Calculations on Sc5Te4 [I4/m] with r²SCAN+rVV10 yield a slope of ln(magnetic moment) vs. ln(volume) of 0.11 and a bulk modulus of 46.0 GPa.
With r2SCAN, we obtain for La$_4$Ge$_2$As [I$\bar{4}$2d, no. 122] a slope of ln(magnetic moment) vs. ln(volume) of 7.22 and a bulk modulus of 55.4 GPa.
With r2SCAN, we obtain for Ti2Te [C2/m] a slope of ln(magnetic moment) vs. ln(volume) of 6.45 and a bulk modulus of 70.7 GPa.
Calculations on CrRh6Ga [P4/mmm] with r2SCAN yield a slope of ln(magnetic moment) vs. ln(volume) of 2.80 and a bulk modulus of 238 GPa.
With r2SCAN, we obtain for Sr$_8$Rh$_3$NbO$_{16}$ [I$\bar{4}$2m, no. 121] a slope of ln(magnetic moment) vs. ln(volume) of 0.29 and a bulk modulus of 138 GPa.
Calculations on CaRu$_2$Zn$_2$B [P4/mmm, no. 123] with r2SCAN yield a slope of ln(magnetic moment) vs. ln(volume) of 9.63 and a bulk modulus of 118 GPa.
With r²SCAN+U, we obtain for Ca$_2$CoTiO$_6$ [P2$_1$/c, no. 14] a slope of ln(magnetic moment) vs. ln(volume) of 1.86 and a bulk modulus of 191 GPa.
Calculations on manganous sulfite (MnSO$_3$) [R$\bar{3}$, no. 148] with r²SCAN+U yield a slope of ln(magnetic moment) vs. ln(volume) of 0.07 and a bulk modulus of 68.2 GPa.
Calculations on V$_4$Ga$_3$Al$_2$ [C2/m, no. 12] with r2SCAN yield a slope of ln(magnetic moment) vs. ln(volume) of 2.83 and a bulk modulus of 111 GPa.
With r2SCAN, we obtain for Sc$_2$Co$_2$Sn [Immm, no. 71] a slope of ln(magnetic moment) vs. ln(volume) of 3.14 and a bulk modulus of 97.8 GPa.
With r2SCAN, we obtain for MnCo [Cmmm, no. 65] a slope of ln(magnetic moment) vs. ln(volume) of 0.68 and a bulk modulus of 153 GPa.
Calculations on La$_4$ZnIn$_2$ [R$\bar{3}$m, no. 166] with r2SCAN yield a slope of ln(magnetic moment) vs. ln(volume) of 2.03 and a bulk modulus of 39.8 GPa.
Calculations on TiRhPdSn [I$\bar{4}$m2, no. 119] with r2SCAN yield a slope of ln(magnetic moment) vs. ln(volume) of 0.66 and a bulk modulus of 177 GPa.
With r²SCAN+U, we obtain for MnCr2F8 [I-42m] a slope of ln(magnetic moment) vs. ln(volume) of 0.03 and a bulk modulus of 109 GPa.
With r2SCAN, we obtain for Fe$_3$Co$_3$Si$_2$ [R3m, no. 160] a slope of ln(magnetic moment) vs. ln(volume) of 0.28 and a bulk modulus of 241 GPa.
With r2SCAN, we obtain for WCr5 [Cmmm] a slope of ln(magnetic moment) vs. ln(volume) of 2.21 and a bulk modulus of 141 GPa.